Computed values

crystal & space group & system & functional & remark & result \\
\hline
Ag$_{3}$Cu$_{2}$ & P4mm & - & r2SCAN+SOC & - & density of states within about 0.4 eV of the Fermi level 0.272 states/eV per atom \\
Y$_{4}$Pt$_{6}$ZnPdCd$_{4}$ & Cm & - & GGA-PBEsol & - & density of states within about 0.4 eV of the Fermi level 0.436 states/eV per atom; energy of mixing from Y2Pt3PdCd2 and Y2Pt3ZnCd2 in the P3m1 structure -2.098 meV/atom \\
PdAl6Ge2 & P31m & neutral Al vacancy (12-fold site), 27-atom cell & optB88-vdW & - & density of states within about 0.4 eV of the Fermi level 0.279 states/eV per atom \\
Sr$_{6}$Cu$_{5}$AgZn$_{6}$ & P$\bar{6}$ & - & r²SCAN & - & density of states within about 0.4 eV of the Fermi level 0.561 states/eV per atom \\
SrPtAl$_{2}$ & R$\bar{3}$m & - & r2SCAN+rVV10 & - & density of states within about 0.4 eV of the Fermi level 0.580 states/eV per atom \\
MgZr$_{3}$ & Fmmm & - & OFR2 & - & density of states within about 0.4 eV of the Fermi level 0.983 states/eV per atom \\
TiFePt$_{2}$ & P4/mmm & Ni$_{Fe}$, 1 in every 8 substituted & r2SCAN-L & doubtful & density of states within about 0.4 eV of the Fermi level 0.515 states/eV per atom; spin polarisation near the Fermi level -72.19 %; net spin moment of the cell 12.89 μB; largest spin moment on one atom 2.514 μB \\
Hf$_{3}$Co$_{2}$Ni$_{4}$Si$_{6}$ & C2/m & neutral Si$_{Co}$, simulation box of 45 atoms & r²SCAN & - & density of states within about 0.4 eV of the Fermi level 0.385 states/eV per atom; spin polarisation near the Fermi level -11.81 %; net spin moment of the cell 7.374 μB; largest spin moment on one atom 1.027 μB \\
HfPdIn & P31m & Sn$_{In}$, 1 in every 9 substituted & HSE06 & - & density of states within about 0.4 eV of the Fermi level 0.359 states/eV per atom \\
Mg4Zr4Pd7Pt & Cm & - & HSE06 & - & density of states within about 0.4 eV of the Fermi level 0.505 states/eV per atom; energy of mixing from MgZrPd2 and MgZrPt2 in the P63/mmc structure -7.769 meV/atom \\
CrSnO$_{2}$ & P6$_{3}$/mmc & Cu$_{Cr}$, 1 in every 8 substituted & PBEsol+U & doubtful: the run may have ended in a false, metastable or unconverged electronic or spin state & density of states within about 0.4 eV of the Fermi level 0.208 states/eV per atom; spin polarisation near the Fermi level -1.20 %; net spin moment of the cell 20.94 μB \\
Ti$_{2}$Hf$_{2}$MoC$_{5}$ & R$\bar{3}$m & neutral Va$_{C}$ (next to 3 Hf and 3 Mo), simulation box of 40 atoms & r²SCAN & - & density of states within about 0.4 eV of the Fermi level 0.225 states/eV per atom \\
Fe14CoSi & Cmmm & neutral Fe vacancy (site 1 of 6), 32-atom cell & GGA-PBEsol & - & density of states within about 0.4 eV of the Fermi level 0.980 states/eV per atom; spin polarisation near the Fermi level 3.10 %; net spin moment of the cell 61.18 μB; largest spin moment on one atom 2.416 μB \\
Ru$_{3}$NiAl$_{4}$ & Pmmm & Co$_{Ni}$, 1 in every 4 substituted & r²SCAN & - & density of states within about 0.4 eV of the Fermi level 0.593 states/eV per atom \\
Co$_{2}$HfSi$_{2}$ & I4/mmm & Ti$_{Hf}$, 1 in every 5 substituted & r2SCAN+rVV10+SOC & - & density of states within about 0.4 eV of the Fermi level 0.487 states/eV per atom \\
Fe$_{3}$CoNi$_{4}$ & R3m & - & GGA-PBEsol & - & density of states within about 0.4 eV of the Fermi level 1.342 states/eV per atom; spin polarisation near the Fermi level -23.26 %; largest spin moment on one atom 2.447 μB \\
Mg7In2Ga & P3m1 & neutral Ga vacancy, 70-atom cell & AM05 & - & density of states within about 0.4 eV of the Fermi level 0.367 states/eV per atom \\
Pd$_{13}$In$_{3}$ & Amm2 & - & r2SCAN+D3(BJ)-ATM & - & density of states within about 0.4 eV of the Fermi level 0.745 states/eV per atom \\
Ir3PtCu4 & C2/m & Ag substituting for Ir (next to 8 Cu, 2 Ir and 2 Pt), 16.7% Ag & HISS & - & density of states within about 0.4 eV of the Fermi level 0.454 states/eV per atom \\
V$_{3}$Te & Pm$\bar{3}$n & - & HSE06 & - & density of states within about 0.4 eV of the Fermi level 0.432 states/eV per atom \\
MnFe$_{3}$B$_{4}$ & Pmm2 & neutral O$_{i}$, simulation box of 32 atoms & r2SCAN+rVV10 & - & density of states within about 0.4 eV of the Fermi level 0.436 states/eV per atom; spin polarisation near the Fermi level -21.71 %; net spin moment of the cell 31.91 μB; largest spin moment on one atom 2.396 μB \\
Ta4NbW11 & P-4m2 & neutral W vacancy (site 3 of 7), 32-atom cell & r2SCAN+SOC & - & density of states within about 0.4 eV of the Fermi level 0.553 states/eV per atom \\
YB$_{6}$ & Pm$\bar{3}$m & In$_{Y}$, 1 in every 8 substituted & HISS & - & density of states within about 0.4 eV of the Fermi level 0.092 states/eV per atom \\
V2TiMoO8 & Cmm2 & S substituting for O (site 3 of 4), 1 in 16 & r²SCAN & - & density of states within about 0.4 eV of the Fermi level 0.322 states/eV per atom; largest spin moment on one atom 1.507 μB \\